| compound | symmetry | case | theory | remark | result |
|---|---|---|---|---|---|
| GaP | F-43m | coherent (111) twin boundary, rotational twin, under 2% in-plane biaxial compression | LDA on r2SCAN geometries | not checked against measurements | fault energy per unit area 7.3 mJ/m² |
| AlN | F-43m | coherent twin boundary on (111), a rotation twin | DFT (r2SCAN) | not checked against measurements | fault energy per unit area -83.7 mJ/m²; unrelaxed fault energy -80.2 mJ/m² |